Simulation summary

Q: What does r2SCAN give for CoAgAl2 [Fm-3m] (at 10 GPa)?
A: The computed bandgap is 0.00 eV.

Experimentally, unstrained Ga2HgSe4 (thiogallate, I-4) has a smallest direct gap of 1.95 eV (300 K, optical).
Task: estimate the LDA result for defect chalcopyrite Ga2HgSe4 [I-4] (uniaxial strain ε = +1% along [001]).
Answer: computed lowest direct bandgap 0.849 eV

Task: estimate the r2SCAN result for La4Ru4AlGa [C2] (-1.2% biaxial strain in the (100) plane).
Answer: average DOS within approximately ±0.2 eV of the Fermi level 0.485 states/eV per atom, E(ε) − E(0) 1.958 meV per atom and avg. in-plane stress (+ = tension) -1.073 GPa

Q: What does LDA give for Al5Ag3 [Cm] (+2% (001) biaxial strain, out-of-plane dimension fixed)?
A: The computed bandgap is 0.00 eV.

Task: estimate the HSE06 result for Hg4SSe2Te [R3m] ((10-10) in-plane biaxial strain of +0.75%).
Answer: computed bandgap 0.00 eV

Task: estimate the SG4 result for Al6Ni2CoRu [P3m1].
Answer: cell volume per atom 13.9 Å³/atom

Task: estimate the HSE06 result for Ca2CdPBi [Cmc21].
Answer: longest Cd bond length in the first coordination shell 2.862 Å

Q: What does vdW-DF2 give for Al2B3N3Sb2 [R3m]?
A: The cell volume per atom is 14.2 Å³/atom.